We ran r2SCAN+rVV10 on Cd4TeS3 (P-43m) and found that its bulk modulus B_0 is 57 GPa.
We ran r2SCAN+U on GaMoO4 (I41md, #109) (remark: without scattering by spins) and found that its κ_L along a at 300 K (BTE, r2SCAN+U) is 12.10 W/mK, its b-axis lattice thermal conductivity κ_l at T = 300 K from Boltzmann transport theory at the r²SCAN+U level is 12.10 W/mK, its c-axis lattice thermal conductivity at 300 K from the Boltzmann transport equation with r2SCAN+U is 12.30 W/mK, its lattice thermal conductivity along the most conductive direction at 300 K (BTE, r2SCAN+U) is 12.30 W/mK and its directionally averaged isotopically pure lattice thermal conductivity κ_lat at 300 K from the Boltzmann transport equation with r²SCAN+U is 12.33 W/mK.
When Tb2SeS (I41/amd) is calculated with a calculation of the electrons' pair interaction (RPA screening on LDA's bands, with Morel-Anderson retardation), the μ* (ħω_ph = 25 meV) is 0.10.
When CoBe8 (I4/mmm, #139) is calculated with PBEsol, the average phonon-limited current spin polarization is -8 %, the largest phonon-limited transport spin polarisation along any direction is 12 %, the abs(mean current spin polarization), e–ph scattering only is 8 % and the phonon-limited resistivity along the most conductive direction at 300 K is 9.61 μΩ-cm.
When Cs3Ag3As2 (R-3m, #166) is calculated with full matrix elements in PBEsol, on HSE06's bands, the μ_p (full-matrix-element calculation) is 5 cm2/V·s.
We ran Meep, on r2SCAN on Zr8O3N2 (C2/m) and found that its polarization extinction ratio (PER) of the wire grid at 248 nm is 26.1 dB and its wire-grid polarizer transmittance at 248 nm is 44 %.
We ran phonons alone in r2SCAN, at 300 K on Zr3Tc2Pd (P4/mmm, #123) and found that its r2SCAN electron mean free path at 300 K, including any spin-orbit correction is 18.0 nm and its ρ_ph(300 K) is 10.27 μΩ-cm.
When VB2O4 (C2/c, #15) is calculated with Boltzmann equation in r2SCAN+U, the coherence fraction κ_C/κ_L at 300 K (r2SCAN+U, BTE) is 0.82 % and the mode-averaged phonon linewidth normalized by frequency at 300 K in r2SCAN with a Hubbard U correction is 0.5 %.
We ran r2SCAN+rVV10 on Pd7Se2 (P21/c, #14) and found that its mass density is 10.70 g/cc, its energy relative to the most stable decomposition products is 13 meV per atom, its E_coh per atom is 4.24 eV per atom and its total DOS at the Fermi energy is 0.46 per eV per atom.
We ran Boltzmann equation in r2SCAN on ZnGa4As4S (R3m, #160) and found that its fraction of the phonon thermal conductivity carried by interband tunneling at 300 K (r2SCAN BTE) is 0.87 %, its ratio of κ_L in the most conductive direction to that in the least conductive at 300 K (Boltzmann transport, r²SCAN) is 1.30, its κ_lat along the lowest-conductivity axis (T = 300 K, BTE, r²SCAN) is 17.10 W/mK, its mean ratio of phonon line width to phonon frequency at 300 K (DFT-BTE, r2SCAN) is 1.03 %, its average κ_L at 300 K (BTE, r2SCAN) is 20.56 W/mK and its average lattice thermal conductivity at 300 K for a grain size of 20 nm (r2SCAN) is 4.08 W/mK.
We ran r2SCAN+rVV10 on Zr3GeO8 (I-42m, #121) and found that its theoretical electronic band gap is 4.58 eV.
When hP12-WB2 is calculated with r2SCAN, the formation energy from the elements is -0.33 eV per atom.